Simulation summary

According to r2SCAN meta-GGA, orthorhombic CsPd$_{2}$F$_{6}$ (cesium palladium fluoride) in Imma has a net spin moment of 0.0 μB/atom. At the r2SCAN meta-GGA level, rhombohedral intermetallic Zr$_{2}$Cu$_{6}$Be$_{11}$ in R3m shows a net spin moment of 0.0 μB/atom. According to r2SCAN+rVV10, cubic Cs$_{2}$LiYBr$_{6}$ (cesium lithium yttrium bromide) in Fm-3m has a net spin moment of 0.0 μB/atom. At the r2SCANh level, monoclinic ordered In$_{0.5}$Al$_{0.5}$P in Cm shows a net spin moment of 0.0 μB/atom.